Simulation summary

r2SCAN+rVV10 with HSE06 band edges + a hydrogenic model with r2SCAN's band mass predicts that a Cl interstitial in α-OSn (space group #129) (remark: an unsure finite-size correction; a lower state may be missing; this method missed its lab check) has a (+/0) defect level above the top of the valence band of 0.26 eV and a (+/0) defect level below the bottom of the conduction band of 0.01 eV.